Computed values

## α-cristobalite SiO2(101) at a hydroxyl coverage of 4.9 nm⁻² (one OH per silanol Si), reaction La-O-H* + Sn(NMe2)4 → La-O-Sn(NMe2)3* + HNMe2 (next cycle's ligand exchange; following O-H* + LaCp3 → O-La(C5H5)2* + CpH and then O-La(C5H5)2* + H2O → O-La(C5H5)(OH)* + CpH and then O-La(C5H5)(OH)* + H2O → O-La(OH)2* + CpH; the grafted La is bonded to two O and two OH of the surface), 1.63 nm² supercell
transition-state theory on r2SCAN+rVV10 results
remark: this method missed its lab check on barriers; the products lie above the transition state; the reference surface relaxed to a lower form; the starting fragment isn't quite the equation's
base-10 log of the elementary-step rate constant, in s⁻¹, from the adsorbed initial state at 100 °C: 9.4
base-10 log of the elementary-step rate constant, in s⁻¹, from the adsorbed initial state at 200 °C: 9.9
base-10 log of the elementary-step rate constant, in s⁻¹, from the adsorbed initial state at 300 °C: 10.2
base-10 log of the elementary-step rate constant, in s⁻¹, from the adsorbed initial state at 400 °C: 10.4

## β-Si3N4(0001) with NH2 and NH coverages of 6.0 and 6.0 nm⁻², etch step (*N)2(*NH)ZrF + HF(g) + H2O(g) → (*N)2ZrF2···*NH2 + H2O(g) (HF adding across the Zr-N back bond (to *NH), with H2O as the proton's relay; Zr in place of the reacting Si atom; the site also has a dative bond to *NH), 1.50 nm² surface cell
transition-state theory on HSE06-D3(BJ)//r2SCAN+rVV10 with a ωB97M-V cluster correction results
remark: r2SCAN+rVV10 missed its lab check on barriers; a proton is already shared or passed in the adsorbed state
log base 10 of the per-second reaction rate constant of the adsorbed species at 25 °C: 3.9
log base 10 of the per-second reaction rate constant of the adsorbed species at 250 °C: 7.4
log base 10 of the per-second reaction rate constant of the adsorbed species at 600 °C: 9.3

## Ge(001)-(2×1) with all other surface sites capped by H, reaction Si2H5* + H* → SiH2* + SiH4(g) (elimination from an adsorbed fragment; the group's SiH3 leaves with the other site's H, and its Si atom bonds to that site) at neighbouring atoms of two dimers in one row (Ge-Si2H5 and Ge-H), 2.56 nm² surface cell
transition-state theory on RPBE//r2SCAN+rVV10 results
remark: not checked against measurements; a lower path may exist
log10(k/s⁻¹) at 300 °C: -6.5
log10(k/s⁻¹) at 400 °C: -3.4
log10(k/s⁻¹) at 500 °C: -1.2